DFT results

* gaseous MgH2⁺, doublet, in loosely held pieces, cation of: magnesium dihydride: ωB97X-D3(BJ) zero-point energy 0.317 eV
* gaseous TiCl2(OMe)2⁻, doublet, anion of: dichlorodimethoxotitanium: ωB97X-D3(BJ) zero-point energy 2.299 eV
* gaseous CrI, name: chromium monoiodide: ωB97X-D3(BJ) zero-point energy 0.016 eV, harmonic wavenumber 257 cm-1
* gaseous AlCl3(C2H4)⁺, doublet, in loosely held pieces, cation of: trichloro(ethylene)aluminium: ωB97X-D3(BJ) (remark: DFT may falsely share the charge between the ion's pieces) zero-point energy 1.568 eV
* gaseous Te(iPr)Cl⁻, doublet, anion of: chloro(isopropyl)tellurium: ωB97X-D3(BJ) zero-point energy 2.573 eV
* gaseous Me2S, name: dimethyl sulfide: ωB97X-D3(BJ) zero-point energy 2.079 eV
* gaseous AsEt3⁺, doublet, cation of: triethylarsine: ωB97X-D3(BJ) zero-point energy 5.420 eV
* gaseous HfF4(AsH3), name: (arsine)tetrafluorohafnium: ωB97X-D3(BJ) zero-point energy 0.887 eV